Computed values

| compound | space group | case | method | remark | binding energy for Si_Hf[0] + V_Hf[4-] → (Si_Hf-V_Hf)[4-] (positive = bound) [eV] |
|---|---|---|---|---|---|
| monoclinic HfO2 | P21/c | Si on Hf's site next to a vacancy of Hf | PBE0 | Si_Hf–v_Hf(-4) may not be converged; Si_Hf–v_Hf can rearrange into a lower defect; v_Hf(-4) may not be converged | 2.35 |